DFT results

Mg3STe2 (space group Imm2, #44) / DFT-r2SCAN / lattice constant a 4.380 Å / unit-cell edge length b 13.19 Å / unit cell dimension c 6.152 Å / density 3.366 g cm⁻³ / average nearest-neighbour interatomic distance 2.576 Å
WMoSi2C4 (space group P3m1, #156) / DFT-HSE06 / lowest q = 0 optical phonon frequency ν_opt (minus sign if imaginary) 86.13 cm^-1
WMo3N4 (space group Pmm2, #25) / DFT-HSE06 (remark: doubtful: it includes the strain energy of another functional's geometry) / formation energy per atom -0.2 eV atom⁻¹
Fr2Mn2Br5Cl (space group Amm2) / DFT-r2SCAN (remark: not the ground state) / magnetic moment 1.0 μB/atom